First-principles data

[rev-vdW-DF2 with HSE06 band edges] CdMg3Te4 (No. 215), Ge(Te), ordered compound, μi set to the pure elements (remark: not checked against measurements): defect formation energy with EF halfway between the VBM and CBM = 3.43 eV, equilibrium charge state for a mid-gap Fermi level = 0.00 e
[r²SCAN on r²SCAN+rVV10 geometries] bare Mo(110), surface Mo atom (bonded to H and 10 Mo, and to B of the adsorbate; 0.1 Å above the adsorbate-free surface's top heavy atom; one of 2 alike) beside the adsorbed product of the step B2H6 → H* + B2H5* (B2H6 dissociates at its B-H bond), coverage 0.89 per nm² (remark: the product may have lower forms): Bader effective charge of molybdenum in the ground state = 0.18 e, Bader charge of Mo with the core hole (hole charge included) = -0.28 e, spread of the Mo 3d5/2 initial-state shifts across like atoms (highest minus lowest) = 0.07 eV
[DFT-r2SCAN] amorphous In-Ga-Zn-O (In:Ga:Zn = 2:3:1), Ga atom (neighbours O at 1.89, 1.92, 1.96 and 2.01 Å; H at 1.67 Å; nearest metal In at 3.13 Å; 1.67 Å from the defect) at interstitial H (charge -1; as H on metal; nearest metals Ga at 1.7 Å, In at 1.9 Å, Ga at 2.8 Å, Ga at 3.0 Å and Ga at 3.0 Å) (remark: not checked against measurements; a learned potential made the glass; usually not the lowest form at this charge; without the cell's charged background, about 0.2 eV higher per unit of positive charge; with the core hole its sign may differ): Ga 1s binding energy shift in the initial-state approximation, relative to the Ga mean in the pristine film = 0.28 eV, initial-state chemical shift of the Ga 1s XPS binding energy from the same atom's defect-free value = -0.12 eV
[ωB97M-V/SMD//B3LYP-D4] aqueous cleavage of the Si-O bond of Si-OH at a corner of the cube Si8O12, whose other corners bear H (a cluster model of SiO2) by H3PO4, 3 additional explicit water molecules, 1 M etchant, associative mechanism (remark: this method missed its lab check): reactant-complex free energy at 25 °C, referenced to the free reactants = 15.7 kJ mol⁻¹, free energy of the Si–O bond-forming transition state TS1 relative to the isolated reactants at 25 °C = 60.3 kJ mol⁻¹, Gibbs energy change from the separated reactants to the first intermediate (adduct) at 25 °C = 55.2 kJ mol⁻¹, relative free energy at 25 °C of the adduct formed as the second intermediate, with the sum of the isolated reactants set to zero = 70.7 kJ mol⁻¹, free energy of the third transition state (Si-O bond breaking) with respect to the isolated reactants at 25 °C = 71.6 kJ mol⁻¹, ΔG of the product complex vs. separated reactants (25 °C) = 18.1 kJ mol⁻¹
[TASK] Ga_Si near the a-SiO2/a-InGaZnO4 interface (model 2), interface 1, depth 2.8 Å into a-SiO2, 4 oxygen neighbors (remark: one site in one model; involves a charge at which the stack's own anions bond to each other; the same calculation in HSE06 missed its lab check): effective correlation energy U_eff at charge state 0 = 0.10 eV
[DFT-r2SCAN] amorphous In-Ga-Zn oxide (In:Ga:Zn = 3:1:1), O atom (bonded to 2 In, 1 Ga and 1 Zn; 3.10 Å from the defect) at an O vacancy holding one H (charge +1; as H on metal; the missing O was bonded to 2 In and 2 Zn; nearest metals Zn at 1.7 Å, Zn at 1.8 Å, In at 2.5 Å, In at 2.7 Å and Zn at 3.6 Å) (remark: not checked against measurements; a learned potential made the glass; without the cell's charged background, about 0.2 eV higher per unit of positive charge; with the core hole its sign may differ): O 1s binding energy shift in the initial-state approximation, relative to the O mean in the pristine film = 0.28 eV, initial-state chemical shift of the O 1s XPS binding energy from the same atom's defect-free value = 0.03 eV
[HSE06-D3(BJ)//r²SCAN+rVV10] fluorinated monoclinic HfO2(-111), with 18.3 F per nm², reaction Hf* + F* + Htfac(g) → Hf(tfac)* + HF(g) (tfac = trifluoroacetylacetonate) at a top Hf atom (originally bonded to 6 F; already out on the surface, 6.3 Å from its lattice site), in a rebuilt form of the surface, 1.31 nm² cell (remark: not checked against measurements; the surface has many rebuilt forms, and lower ones may exist; the surface is metastable, as it has a lower form): reaction energy ΔE for taking up the ligand = -1.04 eV
[DFT (LDA)] Ca and Hf co-doped wurtzite GaN (8.33% and 8.33% of cation sites, respectively), (0001) film, -2% biaxial strain, one Ga40Ca4Hf4N48 SQS (remark: the same calculation in HSE06 missed its lab check): calculated band-gap energy (counting any defect levels) = 1.90 eV
[PBE0-D3(BJ)/SMD//B3LYP-D4] the aqueous cleavage of the Si-O bond of Si(OH)2F-OH by water (helped by H3PO4), 3 further explicit waters, etchant at 1 mol/L, associative path (remark: this method missed its lab check): reactant-complex free energy at 25 °C, referenced to the free reactants = 7.5 kJ mol⁻¹, free energy of the Si–O bond-forming transition state TS1 relative to the isolated reactants at 25 °C = 35.5 kJ mol⁻¹, Gibbs energy change from the separated reactants to the first intermediate (adduct) at 25 °C = 31.5 kJ mol⁻¹, relative free energy at 25 °C of the adduct formed as the second intermediate, with the sum of the isolated reactants set to zero = 44.2 kJ mol⁻¹, Gibbs energy ΔG of transition state 3 (hydrogen transfer step) with respect to infinitely separated reactants at 25 °C = 48.3 kJ mol⁻¹, Int3 adduct free energy vs. free reactants (25 °C) = 31.4 kJ mol⁻¹
[r²SCAN+rVV10] Ta2O5 in non-crystalline form, one Kr atom, at one cell's bottleneck, in a ring of 6 Ta and 6 O atoms, centred 1.27 Å from the nearest atom of the undisturbed glass, closest contact Kr to O 2.65 Å, at the transition state (remark: a learned potential made the glass; bonds of the glass change): harmonic vibrational frequency of the guest's highest mode with the glass atoms frozen = 210 cm-1, 2nd highest harmonic normal-mode frequency of the gas species with the glass network fixed = 200 cm-1
[DFT-PBEsol] adsorbate-free Ir(111), band of the C-H stretch of CH bonded to two C and Pt (2 modes per cell) at the reacting site after the step Pt(MeCp)Me3 → Pt(MeCp)Me2* + Me*, A_cell = 1.0 nm² (remark: not checked against measurements; other bonds also changed, which the equation doesn't show; the product may have lower forms): surface-normal component of the infrared intensity per cell = 1.2 km/mol
[DFT-r2SCAN] substitutional P on Si sites at the MoSi2(110)/TiN(111) interface (tetragonal MoSi2, N-terminated TiN), lowest-energy site, one solute atom per 0.71 nm², 4:9 surface unit cell match, twist angle 0.1°, TiN strain 0.9% and 0.6% (remark: an idealized interface, with no sites tried inside the TiN): distance between the phosphorus solute and its closest molybdenum neighbor = 2.38 Å, distance between the phosphorus solute and its closest silicon neighbor = 2.54 Å, net Bader charge of the P solute = -0.76 e, Voronoi polyhedral volume of the P solute atom = 14.2 Å^3